First-principles data

Ca2LaScSe4 (P2/m, #10)
functional: r²SCAN+rVV10
elastic constant C46: 20.8 GPa

Ba2LaInSe4 (P2/m, #10)
functional: r²SCAN+rVV10
first-neighbor distance r(La–Se): 3.01 Å
first-neighbor distance r(Ba–Se): 3.20 Å
first-neighbor distance r(In–Se): 3.20 Å

orthorhombic Li3FeF6
functional: r²SCAN+U
elastic constant C11: 85.5 GPa
elastic constant C12: 40.6 GPa
elastic constant C13: 33.7 GPa
elastic constant C22: 110 GPa
elastic constant C23: 44.4 GPa
elastic constant C33: 128 GPa

NbAsO4 (P-1, #2)
functional: HSE06 hybrid DFT
calculated energy band gap: 3.81 eV

Cs3Ru2OCl10 (I4/mmm)
functional: r²SCAN+rVV10
density of states at the Fermi energy: 0.48 per eV per atom

YMgPdCu (F-43m, #216)
functional: r2SCAN meta-GGA
interband part of Im ε(ω) at a photon energy of 3 eV: 6.2
interband part of Im ε(ω) at a photon energy of 5 eV: 6.0

CsPb2BiBr8 (P2/m, #10)
functional: r²SCAN shifted to the HSE06 gap+SOC
static index of refraction (electronic only): 2.20
electronic part of the relative permittivity (ε_el): 4.85
n at 589 nm: 2.48
static electronic birefringence: 0.149
Δn at 589 nm: 0.252
direct-transition absorption onset at α = 1 × 10⁴ cm⁻¹: 2.35 eV

Sr2LuWO6 (C2/m, #12)
functional: r²SCAN+U
effective hole mass along a direction tilted 2° from the c axis: 3.5 m₀
m_h* (∥ b): 3.7 m₀
hole effective mass m_h* at 2° from the (100) normal: 43 m₀

Sr6PdZn5 (Cmmm)
functional: r2SCAN meta-GGA
volume per atom: 28.5 Å³ per atom

Y4CuSe3 (I4/mmm, #139)
functional: r2SCAN meta-GGA
real dielectric function ε_1(633 nm): 0.53
ε″(633 nm): 8.8

Co3PdSb8 (P2/m)
functional: r2SCAN meta-GGA
shear modulus: 51.9 GPa
Young's modulus: 133 GPa
Poisson's ratio: 0.28
theoretical density: 8.27 g/cm^3
hydrostatic bulk modulus: 99.9 GPa
universal anisotropy index A^U: 3.5

LaFeC2 (P41, #76)
functional: r2SCAN meta-GGA
La 5d contribution to N(E_F) in states per eV per La atom: 0.031
La 4f contribution to N(E_F) in states per eV per La atom: 0.008
Fe 3d contribution to N(E_F) in states per eV per Fe atom: 0.083
C 2p contribution to N(E_F) in states per eV per C atom: 0.018

V3Mn2Fe (P4/mmm, #123)
functional: r2SCAN meta-GGA
J_s: 0.17 T
P(E_F): 20 %

Sr2MgZn5 (Cmcm, #63)
functional: r2SCAN meta-GGA
real dielectric function ε_1(633 nm): -12
ε″(633 nm): 13

Ni5ZnSb (P4/mmm, #123)
functional: r2SCAN meta-GGA
size of the Sb NMR quadrupolar coupling C_Q: 129 MHz
frequency of the uppermost Sb NQR line: 38.7 MHz

Hf4TiC5 (I4/m, #87)
functional: r2SCAN meta-GGA
remark: metallic, and in good metals electrons carry most of the heat
ratio of bulk to shear moduli (K/G): 1.30
compressional wave velocity: 6.64 km s⁻¹
shear wave velocity: 4.09 km s⁻¹
mean sound velocity v_m: 4.52 km s⁻¹
Θ_D: 586 K
lower limit of lattice thermal conductivity: 1.6 W m-1 K-1

Mg3InSn (P21/m, #11)
functional: r2SCAN meta-GGA
(ρλ)_max (worst transport axis): 20.4 ×10⁻¹⁶ Ω m²

Zr2TiNb (Fm-3m, #225)
functional: r2SCAN meta-GGA
mean net atomic charge of Zr from Bader analysis: 0.52 e
mean net atomic charge of Ti from Bader analysis: 0.37 e
mean net atomic charge of Nb from Bader analysis: -1.42 e

Cs2AgCrI6 (Fm-3m, #225)
functional: r²SCAN+U+rVV10
principal component of the electric field gradient at the chromium site: 0.31 ×10²¹ V/m²
quadrupole asymmetry parameter for chromium: 0.00
size of the Cr NMR quadrupolar coupling C_Q: 1.12 MHz
frequency of the uppermost Cr NQR line: 0.558 MHz
principal component of the electric field gradient at the iodine site: 51.8 ×10²¹ V/m²
quadrupole asymmetry parameter for iodine: 0.00

Rb6Au2I3Cl (C2/m)
functional: r²SCAN+rVV10
mean net atomic charge of Rb from Bader analysis: 0.82 e
mean net atomic charge of Au from Bader analysis: -0.80 e
mean net atomic charge of I from Bader analysis: -0.81 e
mean net atomic charge of Cl from Bader analysis: -0.86 e

AgSbSe2 (C2/c, #15), Sb-121 Mossbauer data
functional: r²SCAN+rVV10
Sb isomer shift relative to InSb: -5.59 mm/s
antimony nuclear quadrupole coupling e²Qq: 6.50 mm/s
principal component of the electric field gradient at the antimony site: -14.8 ×10²¹ V/m²
quadrupole asymmetry parameter for antimony: 0.29

Cs3AgCo2Cl8 (P-3m1, #164)
functional: HSE06 hybrid DFT
calculated lowest direct bandgap: 4.11 eV

FeNi2Zn (I4/mmm, #139)
functional: r2SCAN meta-GGA
magnetic moment: 1.03 Bohr magnetons per atom

Pd5Ga2Al (Pbam, #55)
functional: r2SCAN meta-GGA
first-neighbor distance r(Pd–Al): 2.50 Å
first-neighbor distance r(Pd–Ga): 2.59 Å